DFT results

* monoclinic AgInSeTe in P2₁, no. 4: r²SCAN+rVV10 (remark: doubtful: it includes the strain energy of another functional's geometry) mixing enthalpy with respect to P21 AgInTe₂ and P21 AgInSe₂ 9.980 meV/atom